First-principles data

the study of a defect (r2SCAN, against HSE06's band edges) predicts that Ga_Si in zinc-blende GeSi (F4̄3m) has a defect formation energy E_f (EF at midgap, most favorable chemical potentials) of 0.00 eV. DFT (r2SCAN) gives orthorhombic Lu₅Sc₅Ir₈Si₂₀ (Amm2) a net magnetic moment μ of 0.00 Bohr magnetons per atom. hybrid DFT (HSE06) gives CuAlSi2N4 (Pc) a theoretical smallest direct gap of 3.96 eV. DFT (r2SCAN) gives wolframite-type nickel molybdate (P2/c) a theoretical density of 5.77 g/cm^3, an energy relative to the most stable decomposition products of -69 meV atom⁻¹ and a cohesive energy (E_coh) of 5.45 eV/atom. DFT (r2SCAN) predicts that orthorhombic Al₈NbMo₃N₁₆H₈ (Pmm2) has a theoretical electronic band gap of 0.00 eV. DFT (r2SCAN) predicts that Mn5OsN2 (Cmmm) has a bulk modulus B0 of 146 GPa. DD-RSH-CAM with spin-orbit coupling gives tetragonal CsTl₃F₄ (P4/nmm) a theoretical DD-RSH-CAM Eg(min. direct) − Eg(fundamental) of 0.08 eV. DFT (r2SCAN) predicts that orthorhombic K₂Zn₂ZrS₅ (Cmcm) has a theoretical density of 3.24 g/cm^3, an energy relative to the most stable decomposition products of 12 meV atom⁻¹ and a cohesive energy (E_coh) of 3.93 eV/atom. DFT (r2SCAN) predicts that V_N× in rhombohedral Y₃N₂F₃ (R3̄m) (N-rich) has an energy of formation of 4.32 eV. r2SCAN+U gives triclinic CuMnVO₄ (P1̄) a largest local moment of 4.15 μB, a saturation magnetization of 0.00 T and an energy by which FM order is favored over the best competing order of -65.2 meV per magnetic atom. DFT (r2SCAN) gives Oᵢ in B2 HfCo an O–host binding energy for a single guest atom of 3.76 eV, a relaxation volume of one O interstitial of 4.9 Å^3 and a change in the cell's net magnetic moment due to a single oxygen interstitial of 0.17 μB. DFT (r2SCAN) gives the (001) tetragonal PdCu₆Au₅ surface (P4/mmm) a surface energy σ of 1.00 J m⁻². r2SCAN+U predicts that Ni10Co5O16 (R-3m) (remark: the magnetic order is undecided) has an energy by which FM order is favored over the best competing order of -89 meV per magnetic atom. DFT (r2SCAN) gives GaSiAs (Pmn21) a net magnetic moment μ of 0.00 Bohr magnetons per atom. DFT (r2SCAN) predicts that CuIn4Nb5O20 (P-1) has a volume per atom of 11.8 Å3/atom. r2SCAN+rVV10 gives BeZrTe (P-3m1) a formation energy from the elements of -0.53 eV/atom.